Simulation summary

When CCdMoNb (P-3m1) is calculated with rev-vdW-DF2, the electronic density of states near the Fermi level (within about 0.2 eV) is 0.592 states/eV per atom.

When IrNiZn6 (Pmm2) is calculated with LDA, the electronic density of states near the Fermi level (within about 0.2 eV) is 0.338 states/eV per atom.

When Au5Cd (P-62m) (lattice fixed to that of Au5Zn) is calculated with r²SCAN+D4, the electronic density of states near the Fermi level (within about 0.2 eV) is 0.258 states/eV per atom.

We ran r2SCAN on Co2Ni4PdRu (Pmmm) and found that its electronic density of states near the Fermi level (within about 0.2 eV) is 0.713 states/eV per atom, its degree of spin polarisation around EF is -44.78 % and its maximum spin magnetic moment on a single atom is 2.027 Bohr magnetons.

We ran mBEEF on Nb6Ta (I4/mmm) and found that its electronic density of states near the Fermi level (within about 0.2 eV) is 1.534 states/eV per atom.

When Pt4Cu3Sn (I4/mmm) is calculated with LDA, the electronic density of states near the Fermi level (within about 0.2 eV) is 0.340 states/eV per atom.

When Hg2MgSSe2 (P3m1) is calculated with LDA, the electronic density of states near the Fermi level (within about 0.2 eV) is 0.415 states/eV per atom.

We ran r²SCAN+rVV10 on Bi4MgPd3Sr2 (P-4m2) (remark: doubtful) and found that its electronic density of states near the Fermi level (within about 0.2 eV) is 0.330 states/eV per atom.

When C3Si2 (R3m) (at 4 GPa) is calculated with GFN1-xTB (tight binding) (remark: doubtful: it relaxed to a cell whose proportions differ from the given one's by over 8%), the electronic density of states near the Fermi level (within about 0.2 eV) is 0.112 states/eV per atom.

When CoRh4 (I4/m) (on the lattice of IrRh4) is calculated with BLYP, the electronic density of states near the Fermi level (within about 0.2 eV) is 1.685 states/eV per atom, the degree of spin polarisation around EF is -5.17 % and the maximum spin magnetic moment on a single atom is 1.946 Bohr magnetons.

We ran r2SCAN on Ag5Zr (P4/mmm) and found that its electronic density of states near the Fermi level (within about 0.2 eV) is 0.478 states/eV per atom.

We ran rMS-RPBEl on Mo3Pd2 (I4/mmm) and found that its electronic density of states near the Fermi level (within about 0.2 eV) is 0.887 states/eV per atom.

When NbN (Fm-3m) (on the lattice of HfN) is calculated with LAK (remark: doubtful), the electronic density of states near the Fermi level (within about 0.2 eV) is 0.501 states/eV per atom.

When Hf2Ir3MoTi2 (I-4m2) ((001) biaxial strain, ε = +0.5%) is calculated with PBEsol (remark: doubtful: the average over energy may be far from the value at the Fermi level itself, and can even change the other way), the electronic density of states near the Fermi level (within about 0.2 eV) is 0.483 states/eV per atom.

We ran PBEsol on CrPd6Ru (P4/mmm) and found that its electronic density of states near the Fermi level (within about 0.2 eV) is 1.478 states/eV per atom, its degree of spin polarisation around EF is 13.52 % and its maximum spin magnetic moment on a single atom is 3.047 Bohr magnetons.

We ran MS1 on CuNiPdSi3Y3 (P-6) (+2.4% (0001) biaxial strain, out-of-plane dimension fixed) and found that its electronic density of states near the Fermi level (within about 0.2 eV) is 0.298 states/eV per atom.

When Ba2NiPtRu2Ge4 (P-4m2) (+2.25% biaxial strain in the (001) plane, other dimensions held) is calculated with optB88-vdW, the electronic density of states near the Fermi level (within about 0.2 eV) is 0.419 states/eV per atom.

When Co4Fe2MnPt2 (P3m1) ((0001) biaxial strain, ε = +1%) is calculated with HSE06 (remark: doubtful: the cells may be in different spin or electronic states, so their differences needn't come from the stated change), the electronic density of states near the Fermi level (within about 0.2 eV) is 0.310 states/eV per atom, the degree of spin polarisation around EF is -20.51 % and the maximum spin magnetic moment on a single atom is 3.720 Bohr magnetons.

When Nb5Ti2 (R-3m) is calculated with r2SCAN, the electronic density of states near the Fermi level (within about 0.2 eV) is 1.608 states/eV per atom.

When CdFe4Ta (F-43m) is calculated with PBEsol, the electronic density of states near the Fermi level (within about 0.2 eV) is 0.725 states/eV per atom, the degree of spin polarisation around EF is 4.67 %, the shear modulus (VRH average) is 101.3 GPa, the Hill-averaged Young's modulus is 261.0 GPa, the c11 is 322.2 GPa and the c12 is 146.6 GPa.

When CaIn2Ir2 (I4/mmm) (uniaxial [001] strain of +2%) is calculated with WC, the electronic density of states near the Fermi level (within about 0.2 eV) is 0.466 states/eV per atom.

When C2CaFe2 (I4/mmm) (at 6 GPa) is calculated with MS2, the electronic density of states near the Fermi level (within about 0.2 eV) is 0.520 states/eV per atom.

When L21 Co2MnSi is calculated with PBEsol, the electronic density of states near the Fermi level (within about 0.2 eV) is 0.302 states/eV per atom, the Fermi velocity averaged over the Fermi surface is 5.132 10⁵ m/s, the degree of spin polarisation around EF is 97.57 %, the shear modulus (VRH average) is 120.2 GPa, the Hill-averaged Young's modulus is 309.9 GPa and the c11 is 350.1 GPa.

When CuPt-ordered InAs0.5Sb0.5 (R3m) (at 6 GPa) is calculated with PBEsol, the electronic density of states near the Fermi level (within about 0.2 eV) is 0.028 states/eV per atom.

When η-AuSn4 (Ccce) (uniaxial [100] strain of +1.2%) is calculated with MS-B86bl, the electronic density of states near the Fermi level (within about 0.2 eV) is 0.444 states/eV per atom.

When BiO6Ru2Sc (C2/m) is calculated with rSCAN, the electronic density of states near the Fermi level (within about 0.2 eV) is 0.537 states/eV per atom.

We ran WC on CrSb2Ti6 (Amm2) (uniaxial [001] strain of +1%) and found that its electronic density of states near the Fermi level (within about 0.2 eV) is 1.087 states/eV per atom.

We ran LDA on Ag2CuO4Si (I-4) and found that its electronic density of states near the Fermi level (within about 0.2 eV) is 0.720 states/eV per atom, its degree of spin polarisation around EF is -71.44 % and its maximum spin magnetic moment on a single atom is 0.472 Bohr magnetons.

We ran PBEsol on Mn2Zn3Al3 (Pmmm) and found that its electronic density of states near the Fermi level (within about 0.2 eV) is 0.339 states/eV per atom, its degree of spin polarisation around EF is -14.63 % and its maximum spin magnetic moment on a single atom is 2.439 Bohr magnetons.

When Ag2Bi3In (Amm2) ((001) biaxial strain, ε = +1.5%) is calculated with HSE06, the electronic density of states near the Fermi level (within about 0.2 eV) is 0.325 states/eV per atom.

We ran LDA on Cu7Fe (I4/mmm) (lattice fixed to that of FePd7) and found that its electronic density of states near the Fermi level (within about 0.2 eV) is 0.751 states/eV per atom, its degree of spin polarisation around EF is -60.52 % and its maximum spin magnetic moment on a single atom is 3.038 Bohr magnetons.

We ran r2SCAN on AuCu2Sn4 (R-3m) and found that its electronic density of states near the Fermi level (within about 0.2 eV) is 0.367 states/eV per atom.